Computed values

Within r²SCAN+U, Ba2Fe2O5 in Imma is found to have a K/μ of 2.09, a vl of 5.63 km/s, a speed of sound (transverse waves) of 3.04 km/s, an average sound speed v_avg of 3.39 km/s, a Debye temperature TD of 412 K and a κ_min of 1.1 W m-1 K-1.
the lanthanum nickel silver silicide La2Ni4AgSi3 in P-4m2 was studied in DFT-r2SCAN (remark: metallic, and in good metals electrons carry most of the heat), where its K/μ equals 3.18, its vl equals 5.04 km/s, its speed of sound (transverse waves) equals 2.37 km/s, its average sound speed v_avg equals 2.67 km/s, its Debye temperature TD equals 311 K and its κ_min equals 0.83 W m-1 K-1.
Within DFT-r2SCAN, the Ti-V-Co compound Ti4VCo3 in Pmmm (remark: metallic, and in good metals electrons carry most of the heat) is found to have a K/μ of 1.78, a vl of 6.27 km/s, a speed of sound (transverse waves) of 3.55 km/s, an average sound speed v_avg of 3.95 km/s, a Debye temperature TD of 489 K and a κ_min of 1.3 W m-1 K-1.
Within DFT-r2SCAN, the Pd-Au-Zn compound PdAuZn6 in P4/mmm (remark: metallic, and in good metals electrons carry most of the heat) is found to have a K/μ of 3.31, a vl of 4.17 km/s, a speed of sound (transverse waves) of 1.93 km/s, an average sound speed v_avg of 2.18 km/s, a Debye temperature TD of 267 K and a κ_min of 0.76 W m-1 K-1.
Within r²SCAN+rVV10, Y8SiTe4Se3 in R-3m (remark: metallic, and in good metals electrons carry most of the heat) is found to have a K/μ of 1.70, a vl of 4.71 km/s, a speed of sound (transverse waves) of 2.70 km/s, an average sound speed v_avg of 3.00 km/s, a Debye temperature TD of 300 K and a κ_min of 0.63 W m-1 K-1.
Within DFT-r2SCAN, the Zr-Pd-Cu compound ZrPdCu4 in F-43m (remark: metallic, and in good metals electrons carry most of the heat) is found to have a K/μ of 2.44, a vl of 5.30 km/s, a speed of sound (transverse waves) of 2.73 km/s, an average sound speed v_avg of 3.05 km/s, a Debye temperature TD of 382 K and a κ_min of 1.1 W m-1 K-1.
LaAu6Zn6 in Immm was studied in DFT-r2SCAN (remark: metallic, and in good metals electrons carry most of the heat), where its K/μ equals 5.64, its vl equals 3.24 km/s, its speed of sound (transverse waves) equals 1.23 km/s, its average sound speed v_avg equals 1.39 km/s, its Debye temperature TD equals 161 K and its κ_min equals 0.48 W m-1 K-1.
Ca2SnBi2 in P63/mmc was studied in r²SCAN+rVV10 (remark: metallic, and in good metals electrons carry most of the heat), where its K/μ equals 3.15, its vl equals 2.90 km/s, its speed of sound (transverse waves) equals 1.37 km/s, its average sound speed v_avg equals 1.54 km/s, its Debye temperature TD equals 145 K and its κ_min equals 0.31 W m-1 K-1.